Computed values

formula, space group, theory, result, lab value
Nb4P2S21, C2, r²SCAN+rVV10, hole mass (along c) 3.2 m_e; hole mass (along b) 7.8 m_e, -
Sc4Rh2CuIn, "R-3m, rhombohedral", DFT (r2SCAN), resistivity times mean free path along worst axis 14.5 ×10⁻¹⁶ Ω m², -
Sc2InGe2, "P4/mbm, tetragonal", DFT (r2SCAN), resistivity times mean free path along worst axis 19.4 ×10⁻¹⁶ Ω m², -
Ti2V5Mo2, C2/m, DFT (r2SCAN), states at the Fermi level 1.04 per eV per atom, -
La2Rh3PtAs4, "P-4m2, tetragonal", DFT (r2SCAN), "electrons per atom (filled shells, Pt 5d) 8.9; band centre from the Fermi level (filled shells, Pt 5d) -3.75 eV; electrons per atom (filled shells, As 4s) 1.5; band centre from the Fermi level (filled shells, As 4s) -11.88 eV; electrons per atom (filled shells, As 4p) 3.4; band centre from the Fermi level (filled shells, As 4p) -4.23 eV", -
Cs2YP2S7, "C2, monoclinic", r²SCAN+rVV10, electron density of states mass 2.1 m_e; effective density of conduction states at 300 K 7.8e+19 per cm³; distance to the next conduction band 0.08 eV; hole mass 1.4 m_e; hole density of states mass 2.3 m_e; effective density of valence states at 300 K 8.6e+19 per cm³, -
Pd6SnSbTe, "I4mm, tetragonal", DFT (r2SCAN), field gradient Vzz (Te) -7.71 ×10²¹ V/m²; field gradient's asymmetry (Te) 0.00, -
TaNiPd, Cmcm, DFT (r2SCAN), computed band gap with spin-orbit coupling 0.00 eV, -
MnNi4Ge, "C2/m, monoclinic", DFT (r2SCAN), "electrons per atom (filled shells, Ge 4p) 3.2; band centre from the Fermi level (filled shells, Ge 4p) -4.80 eV", -
AgPdSbO4, "Imma, orthorhombic", DFT (r2SCAN), bulk over shear modulus 4.34; longitudinal sound speed 4.75 km/s; transverse sound speed 1.99 km/s; mean sound speed 2.25 km/s; Debye temperature 281 K; minimum lattice thermal conductivity 0.85 W/(m K), -
MgIn4Ga, "C2/m, monoclinic", DFT (r2SCAN), mean Bader basin volume (Mg) 8.4 Å³; mean Bader basin volume (In) 27.5 Å³; mean Bader basin volume (Ga) 24.1 Å³, -
PdAu2Sb4, "C2/m, monoclinic", DFT (r2SCAN), "electrons per atom (filled shells, Pd 4d) 9.3; band centre from the Fermi level (filled shells, Pd 4d) -3.63 eV; electrons per atom (filled shells, Au 5d) 9.6; band centre from the Fermi level (filled shells, Au 5d) -5.13 eV; electrons per atom (filled shells, Sb 5s) 1.8; band centre from the Fermi level (filled shells, Sb 5s) -9.35 eV", -
Cs2V2O(PO4)2, "P-1, triclinic", r²SCAN+U, energy above hull 52 meV/atom; density 3.62 g/cm³, -
Rb3InP2, P-1, r²SCAN+rVV10, bulk modulus 18 GPa, -
RbYbHfF7, "Cmcm, orthorhombic", DFT (r2SCAN), quadrupole coupling size (Hf) 403 MHz; highest NQR line (Hf) 85.7 MHz, -
AgPd2Te6, "C2/m, monoclinic", r²SCAN+rVV10, volume 27.8 Å³ per atom, -
CdZnSi2P4, I-4, hybrid DFT (HSE06), computed band gap 2.13 eV, -
CsCa(N3)3·H2O, P-1, DFT (r2SCAN), formation energy -0.38 eV per atom, -
NiAuF, Pmn21, DFT (r2SCAN), largest spin moment within a sphere 1.38 μB; mean spin splitting in the top 1 eV of filled states 0.036 eV; mean spin splitting in the bottom 1 eV of empty states 0.076 eV; largest spin polarisation of a current 17 %; best other order less best altermagnet 16 meV per magnetic atom, -
GaRhO3, "R-3, rhombohedral", DFT (r2SCAN), field gradient Vzz (Ga) 3.79 ×10²¹ V/m²; field gradient's asymmetry (Ga) 0.00; quadrupole coupling size (Ga) 15.7 MHz; highest NQR line (Ga) 7.84 MHz; field gradient Vzz (Rh) 1.84 ×10²¹ V/m²; field gradient's asymmetry (Rh) 0.00, -
Cs2ZnZr2F12·6H2O, "P21/c, monoclinic", r²SCAN shifted to the HSE06 gap, onset of direct absorption at 1 per μm 8.15 eV; computed onset above band gap 0.47 eV; onset of direct absorption at 10 per μm 9.28 eV; direct absorption at 589 nm 0.00 per μm; efficiency of an ideal solar cell 0.5 μm thick by direct absorption 0.0 %, -
AgBi3Se5, "C2/m, monoclinic", r²SCAN+rVV10, elastic constant (C11) 58.3 GPa; elastic constant (C12) 34.7 GPa; elastic constant (C13) 36.6 GPa; elastic constant (C22) 83.4 GPa; elastic constant (C23) 28.1 GPa; elastic constant (C33) 76.5 GPa, -
beta-BiI, -, r²SCAN+rVV10, energy above hull 12 meV/atom; cohesive energy 2.33 eV/atom; density 6.89 g/cm³; formation energy with spin-orbit coupling -0.292 eV/atom, formation enthalpy -13.33 kcal/mol (298 K)
V4GaC3, "P63/mmc, hexagonal", DFT (r2SCAN), mean Bader charge (V) 1.41 e; mean Bader charge (Ga) -0.60 e; mean Bader charge (C) -1.68 e, -